Simulation summary

Formula, Space group, Case, Method, Remark, Result
Ba2Al, P-62m, "(10-10) facet, thickness t = 22.7 Å", r2SCAN+SOC, doubtful: it includes the strain energy of another functional's geometry, surface formation energy 0.4 J/m²
Ga4Al3P2As5, Cm, "neutral As vacancy (site 5 of 5), 42-atom cell, from the pure elements", r2SCAN+D3(BJ)-ATM, -, formation energy 4.4 eV